DFT results

| compound | case | functional | remark | result |
|---|---|---|---|---|
| S replacing Si at the (211) twin in C11b-structured MoSi2 | substituting on the most open Si site, one solute atom per 0.85 nm² | r²SCAN | not checked against measurements | E_seg relative to a substitutional site in bulk MoSi2 (negative if bound) -0.89 eV |
| S substituting for Si at the tetragonal MoSi2(110)/N-terminated TiN(111) coincidence interface | one solute atom per 0.71 nm², matched at 4:9 surface cells, rotated by 0.1°, TiN strained by 0.9% and 0.6% | r²SCAN | not checked against measurements; an idealized interface, with no sites tried inside the TiN | impurity segregation energy at the most favourable site with respect to a substitutional lattice site in bulk MoSi2 (negative = exothermic) -1.77 eV |
| Si substituting for Mo at the coincidence interface of tetragonal MoSi2(110) with N-terminated WC-type TaN(0001) | substituting on the most compressed Mo site, one antisite atom per 0.71 nm², matched at 4:9 surface cells, rotated by 0.1°, TaN strained by 2.8% and 2.5% | r²SCAN | not checked against measurements; an idealized interface, with no sites tried inside the TaN | E_seg relative to a substitutional site in bulk MoSi2 (negative if bound) -5.25 eV |
| Cl substituting for Mo at the coincidence interface of tetragonal MoSi2(110) with β-Si3N4(0001) | one solute atom per 0.53 nm², matched at 3:1 surface cells, rotated by 29.9°, Si3N4 strained by 3.1% and 2.8% | r²SCAN | not checked against measurements; an idealized interface, with no sites tried inside the Si3N4 | impurity segregation energy at the most favourable site with respect to a substitutional lattice site in bulk MoSi2 (negative = exothermic) -5.93 eV |
| Cl substituting for Si at the coincidence interface of tetragonal MoSi2(110) with Ti(0001) | one solute atom per 0.71 nm², matched at 4:9 surface cells, rotated by 0.1°, Ti strained by 2.8% and 2.5% | r²SCAN | not checked against measurements; an idealized interface, with no sites tried inside the Ti; a lower structure may exist; a lower, rearranged form isn't counted | impurity segregation energy at the most favourable site with respect to a substitutional lattice site in bulk MoSi2 (negative = exothermic) -2.11 eV |
| Si substituting for Mo at the coincidence interface of tetragonal MoSi2(110) with Si-terminated 3C-SiC(111) | substituting for Mo 1.2 Å from the interface plane, one antisite atom per 0.71 nm², matched at 4:9 surface cells, rotated by 0.1°, SiC strained by -2% and -2.3% | r²SCAN | not checked against measurements; an idealized interface, with no sites tried inside the SiC | E_seg relative to a substitutional site in bulk MoSi2 (negative if bound) -3.18 eV |
| S substituting for Si at the metastable form of the coincidence interface of tetragonal MoSi2(110) with O-terminated α-quartz SiO2(0001) | substituting for Si 0.8 Å from the interface plane, one solute atom per 1.59 nm², matched at 9:7 surface cells, rotated by 19°, SiO2 strained by 4.4% and 4% | r²SCAN | not checked against measurements; an idealized interface, with no sites tried inside the SiO2; the partner has distorted; the clean interface may be only metastable; the host has moments that may be an artifact; the solute relaxes over 1 Å off that site | E_seg relative to a substitutional site in bulk MoSi2 (negative if bound) -1.85 eV |